First-principles data

monoclinic CdSn5S6 in No. 6, (010) in-plane biaxial strain of +0.75% | r²SCAN | m_e*: 0.35 m_0
Al8PAs7 in Pm | PET-OMAD-S (machine-learned potential) | incompressibility: 69 GPa
orthorhombic Nb3B4 in No. 71 | PBE | electronic density of states near the Fermi level (within about 0.2 eV): 0.303 states/eV per atom
ZrSnO4 in C2, +0.5% biaxial strain in the (001) plane | HSE06@PBE | computed electronic band gap: 4.32 eV
tetragonal BSbO4 in No. 141 | r2SCAN+D3(BJ) | ΔH_f: -1.84 eV atom⁻¹
orthorhombic ordered ZnS0.5Se0.5 in No. 46 | PET-OMAD-S (machine-learned potential) | mean atomic volume: 20.7 Å³ per atom
η-Cu2In | LDA (remark: doubtful: it includes the strain energy of another functional's geometry) | ΔH_f: 0.12 eV atom⁻¹ [experiment: formation enthalpy -24 kJ/mol (η)]
orthorhombic YTlBr4 in No. 65, +0.75% axial strain in the [001] direction | PBEsol | longest center-to-vertex distance in the Br coordination polyhedron: 2.830 Å | mean transverse normal strain: -0.242 %
monoclinic KCu7O4 in No. 12 | PBE | mean atomic volume: 15.1 Å³ per atom
hexagonal SnC (tin monocarbide) in No. 186 | PBEsol | harmonic mean of the directional hole effective masses: 0.203 m_0
MgGeO3 in C2/m | PBE | m_e*: 0.35 m_0
PbAl2SnO6 in I-42m | LAK (remark: doubtful) | harmonic mean of the directional hole effective masses: 0.842 m_0